rev-vdW-DF2 predicts that CH3 on Ru(0001) precovered with C5HF6O2 (hfac) at 1.3 per nm² (1.59 nm² cell, hfac: hexafluoroacetylacetonate) has a net Bader charge on the adsorbate of -0.24 e, a work function change on adsorption of -0.09 eV and a highest harmonic wavenumber of the adsorbate of 2783 cm-1.